We ran r2SCAN meta-GGA on Y5ScMg6 (Cmmm) and found that its mean Bader charge (Y) is 0.99 e, its mean Bader charge (Sc) is 0.90 e and its mean Bader charge (Mg) is -0.97 e.